Computed values

* rhombohedral CGaHf2 (R-3m, rhombohedral), (11-20) facet, film thickness 9.8 Å: vdW-DF2 electronic density of states near the Fermi level (within about 0.2 eV) 0.635 states/eV per atom
* cubic BaGePd (P2_13, cubic), (001) facet, film thickness 13.5 Å: r2SCAN electronic density of states near the Fermi level (within about 0.2 eV) 0.487 states/eV per atom
* monoclinic C4Nb2Ti3 (C2/m, monoclinic), (001) facet, film thickness 19.6 Å: PBEsol electronic density of states near the Fermi level (within about 0.2 eV) 0.473 states/eV per atom
* tetragonal IrMg5Pd4 (P4/mmm, tetragonal), (110) facet, film thickness 9.0 Å: PBEsol (remark: doubtful) electronic density of states near the Fermi level (within about 0.2 eV) 0.464 states/eV per atom
* tetragonal Mo2RhTi2 (I4/mmm, tetragonal): BEEF-vdW electronic density of states near the Fermi level (within about 0.2 eV) 0.468 states/eV per atom
* La3Al2Sn2 (Immm): N12 electronic density of states near the Fermi level (within about 0.2 eV) 1.009 states/eV per atom
* tetragonal Ag2Zr (I4/mmm, tetragonal), (100) facet, film thickness 3.5 Å: r2SCAN electronic density of states near the Fermi level (within about 0.2 eV) 0.621 states/eV per atom
* tetragonal As2CsRu2 (I4/mmm, tetragonal), (101) facet, film thickness 11.6 Å: MGGAC electronic density of states near the Fermi level (within about 0.2 eV) 0.705 states/eV per atom
* tetragonal GeNbSc (P4/nmm, tetragonal), (001) facet, film thickness 14.8 Å: LDA electronic density of states near the Fermi level (within about 0.2 eV) 0.932 states/eV per atom
* La4Te3S (R-3m), (11-20) surface, 8.7 Å film: PBEsol electronic density of states near the Fermi level (within about 0.2 eV) 0.744 states/eV per atom
* rhombohedral Ge4PdPt2 (R-3m, rhombohedral), (11-20) facet, film thickness 9.9 Å: LDA electronic density of states near the Fermi level (within about 0.2 eV) 0.415 states/eV per atom
* orthorhombic Ir5Ti6 (Cmmm, orthorhombic), (010) facet, film thickness 19.0 Å: r2SCAN electronic density of states near the Fermi level (within about 0.2 eV) 0.689 states/eV per atom
* Mo3Ti, (010) thin film, t_film ≈ 9 Å, surface ∥ parent {110}_cubic: HSE12s+SOC electronic density of states near the Fermi level (within about 0.2 eV) 0.762 states/eV per atom
* hexagonal IrPZr (P-62m, hexagonal), (10-10) facet, film thickness 16.6 Å: rev-vdW-DF2 electronic density of states near the Fermi level (within about 0.2 eV) 0.511 states/eV per atom
* tetragonal FeRh2Sn (I4/mmm, tetragonal), (100) facet, film thickness 8.2 Å: HSE06 electronic density of states near the Fermi level (within about 0.2 eV) 0.382 states/eV per atom, maximum spin magnetic moment on a single atom 3.675 Bohr magnetons
* Mg3Y3IrZn2 (P-62m), (10-10) surface, 12.3 Å film: r2SCAN+SOC electronic density of states near the Fermi level (within about 0.2 eV) 0.957 states/eV per atom
* SrZn2Al5 (Immm): r2SCAN+SOC electronic density of states near the Fermi level (within about 0.2 eV) 0.227 states/eV per atom
* ordered Ba0.5Sr0.5, (10-10) thin film, roughly 11 angstroms thick: HSE06 electronic density of states near the Fermi level (within about 0.2 eV) 1.257 states/eV per atom
* tetragonal Ga5SnTi4 (P4/m, tetragonal), (110) facet, film thickness 17.9 Å: r2SCAN electronic density of states near the Fermi level (within about 0.2 eV) 0.635 states/eV per atom
* hexagonal PtTe2 (P6_3mc, hexagonal): LDA electronic density of states near the Fermi level (within about 0.2 eV) 0.352 states/eV per atom
* orthorhombic Ag3Au2 (Fdd2, orthorhombic): MS-PBEl electronic density of states near the Fermi level (within about 0.2 eV) 0.284 states/eV per atom
* cubic CoGaMnRh (F-43m, cubic), (110) facet, film thickness 8.2 Å: r2SCAN electronic density of states near the Fermi level (within about 0.2 eV) 0.639 states/eV per atom, electron spin polarization in an energy window around EF -30.54 %, maximum spin magnetic moment on a single atom 3.953 Bohr magnetons
* orthorhombic B3CV3 (Cmcm, orthorhombic), (001) facet, film thickness 7.4 Å: PBEsol electronic density of states near the Fermi level (within about 0.2 eV) 0.556 states/eV per atom
* SnTe3 (P4/nmm), (100) surface, 8.8 Å film: r2SCAN (remark: doubtful) electronic density of states near the Fermi level (within about 0.2 eV) 0.422 states/eV per atom